Calculated properties

Calculations on Sr3LaMn2W2O12 in P1 (at 300 K) with r2SCAN+U yield a frequency below which phonons contribute 50% of κ_L in 100 nm grains of 59 cm-1 and a frequency below which phonons contribute 90% of κ_L in 100 nm grains of 163 cm-1.
Calculations on Mg3V2O8 in Cmce (at 600 K) with DFT (r2SCAN) yield a κ_ph ∥ a of 4.8 W m⁻¹ K⁻¹, a b-direction phonon thermal conductivity k_ph of 4.4 W m⁻¹ K⁻¹ and a LTC along the c-axis of 5.2 W m⁻¹ K⁻¹.
Calculations on Zn3Se2S in Cc (at 600 K) with DFT (r2SCAN) yield a cubic anharmonicity of the forces at classical thermal amplitudes as a percentage of the harmonic term of 30 and a four-phonon percentage of the total scattering rate of heat-carrying phonons of 23.
Calculations on monoclinic Ho2NiB4O10 in P21/c, #14 with r2SCAN+U (remark: 4f levels left out) yield an E above hull of 0.0 meV atom⁻¹, a mass per unit volume of 6.49 g/cc and a M_tot (excl. 4f) of 2 μB per formula unit.
Calculations on cubic cesium sodium iron chloride with r2SCAN+U+rVV10 and HSE06 yield a vibrational frequency with the highest IR intensity of 265 cm-1, an integrated IR intensity (strongest peak) of 997 km/mol, a total integrated IR intensity of 1670 km/mol and a highest LO frequency of the IR-active modes of 309 cm-1.
With DFT (r2SCAN), we obtain for hexagonal Y3PdZn3Si2 in P-62m, #189 an electrical resistivity along the a axis at 300 K of 75 μΩ-cm and a ρ_c(300 K) of 54 μΩ-cm.
With r2SCAN with spin–orbit coupling, we obtain for trigonal LiSmCu2P2 in P-3m1, #164 (remark: The undoped crystal's own electrons and holes change the coefficient by 10 μV/K or more up to 10²¹ per cm³ at 300 K, up to 10²¹ at 600 K and up to 10²¹ at 900 K, and the second set's often at heavier doping and lower temperature too. Those values, of which some even have their sign reversed, hang on the overlap, and on giving electrons and holes the same relaxation time. r2SCAN can close a real gap. In the DFT code and without spin-orbit coupling, HSE06 gives these bands no gap) a conductivity-to-relaxation-time ratio (undoped, a direction, 300 K) of 75 ×10¹⁸ per Ω m s, a conductivity-to-relaxation-time ratio (undoped, a direction, 600 K) of 77 ×10¹⁸ per Ω m s, a conductivity-to-relaxation-time ratio (undoped, a direction, 900 K) of 82 ×10¹⁸ per Ω m s, a ratio of c-axis electrical conductivity to relaxation time at 300 K without doping of 100 ×10¹⁸ per Ω m s, a ratio of c-axis electrical conductivity to relaxation time at 600 K without doping of 110 ×10¹⁸ per Ω m s and a ratio of c-axis electrical conductivity to relaxation time at 900 K without doping of 110 ×10¹⁸ per Ω m s.
With DFT (r2SCAN), we obtain for orthorhombic Cu2In2O5 in Pna21, #33 a percent expansion of the a axis for 1% volume expansion of 0.30, a percent change in lattice parameter b per 1% change in volume of 0.46 and a relative change in cell parameter c (%) for a relative volume change of 1% of 0.24.
With hybrid DFT (HSE06), we obtain for BaHgGeSe4 in Ama2 a high-frequency dielectric constant of 6.03, an optical index n of 2.46, an optical birefringence of 0.360, a below-gap reflectance of 0.177 and an electronic dipole polarizability of 31.3 Å³ per formula unit.
Calculations on monoclinic yttrium chloride in C2/m, #12 with r2SCAN+rVV10 yield a maximum phonon wavenumber of 313 cm-1, a maximum longitudinal phonon frequency at the Gamma point of 311 cm-1, a mean vibrational frequency of 161 cm-1, an equivalent Debye temperature for the first phonon frequency moment of 309 K, a maximum phonon gap of 57 cm-1 and a zero-point vibrational energy (ZPVE) of 30.0 meV atom⁻¹.
Calculations on CaSi2O5 in P-1 with DFT (r2SCAN) yield an average linear thermal expansion coefficient at 100 K of 3.5 ppm/K, an average linear thermal expansion coefficient at 200 K of 6.7 ppm/K, an average linear thermal expansion coefficient at 300 K of 8.3 ppm/K, an average linear thermal expansion coefficient at 400 K of 9.2 ppm/K, an average linear thermal expansion coefficient at 500 K of 9.7 ppm/K and an average linear thermal expansion coefficient at 700 K of 10.2 ppm/K.
Calculations on monoclinic hafnium tritelluride in P21/m, #11 with r2SCAN+rVV10 (remark: without LO-TO splitting) yield a highest-frequency Γ mode without LO–TO splitting of 181 cm-1.
With DFT (r2SCAN), we obtain for trigonal Y2AlF9 in P-3m1, #164 a theoretical E_g of 8.0 eV.
Calculations on conduction electrons in pyrochlore bismuth pyrotitanate with HSE06 with spin–orbit coupling yield a thermoelectric power (TEP) at 300 K with doping of 1e+18 per cubic centimetre of -621 μV/K, a thermoelectric power (TEP) at 300 K with doping of 1e+19 per cubic centimetre of -424 μV/K, a thermoelectric power (TEP) at 300 K with doping of 1e+20 per cubic centimetre of -236 μV/K and a thermoelectric power (TEP) at 300 K with doping of 1e+21 per cubic centimetre of -97 μV/K.
With DFT (r2SCAN), we obtain for cubic Ba2PtHfO6 in Fm-3m, #225 (600 K) a cubic anharmonicity of the forces at classical thermal amplitudes as a percentage of the harmonic term of 20, a four-phonon percentage of the total scattering rate of heat-carrying phonons of 11 and a percentage contribution of tunneling to thermal conductivity of 11.
With DFT (r2SCAN), we obtain for trigonal strontium dodecahydro-closo-dodecaborate in P31c, #159 (600 K) a frequency below which phonons contribute 50% of κ_L in 100 nm grains of 52 cm-1 and a frequency below which phonons contribute 90% of κ_L in 100 nm grains of 90 cm-1.
Calculations on rhombohedral ordered Ga0.5Al0.5As0.5P0.5 in R3m, #160 (600 K) with DFT (r2SCAN) yield a κ_ph ∥ a of 23 W m⁻¹ K⁻¹, a b-direction phonon thermal conductivity k_ph of 23 W m⁻¹ K⁻¹ and a LTC along the c-axis of 20 W m⁻¹ K⁻¹.
Calculations on HfTi7N8 in Fm-3m with DFT (r2SCAN) yield a mean vibrational wavenumber of the Hf sublattice of 160 cm-1, a mean vibrational wavenumber of the Ti sublattice of 243 cm-1 and a mean vibrational wavenumber of the N sublattice of 527 cm-1.
With DFT (r2SCAN), we obtain for Mg6RuO8 in Fm-3m a total magnetic moment per atom of 0.0 μB per atom.
Calculations on tetragonal ordered Mg0.5Cd0.5S in I41/amd, #141 with DFT (r2SCAN) yield a r.m.s. amplitude of thermal vibration of Mg along the c-axis at T = 298 K of 0.097 Å, an rms thermal displacement of Mg atoms normal to the c axis at 298 K of 0.109 Å, a r.m.s. amplitude of thermal vibration of Cd along the c-axis at T = 298 K of 0.109 Å, an rms thermal displacement of Cd atoms normal to the c axis at 298 K of 0.095 Å, a r.m.s. amplitude of thermal vibration of S along the c-axis at T = 298 K of 0.091 Å and an rms thermal displacement of S atoms normal to the c axis at 298 K of 0.092 Å.
Calculations on the O 1s level in 2H-strontium nickelate with r2SCAN+U yield an electron binding energy with the valence band edge E_v taken as zero of 527.98 eV.
Calculations on monoclinic Bi2InS4Cl in C2/m, #12 (300 K) with r2SCAN+rVV10 yield a b-direction phonon thermal conductivity k_ph of 1.9 W m⁻¹ K⁻¹.
With HSE06 with spin–orbit coupling, we obtain for stannite Cu2HgGeS4 a thermoelectric power of the undoped crystal parallel to the a axis at 600 K of -595 μV/K, a thermoelectric power of the undoped crystal parallel to the a axis at 900 K of -379 μV/K, a S_c (undoped, 600 K) of -575 μV/K and a S_c (undoped, 900 K) of -371 μV/K.
Calculations on tetragonal TiGeO4 in I-4m2, #119 with DFT (r2SCAN) yield a vibrational frequency with the highest IR intensity of 522 cm-1, an integrated IR intensity (strongest peak) of 4000 km/mol, a total integrated IR intensity of 8211 km/mol and a highest LO frequency of the IR-active modes of 846 cm-1.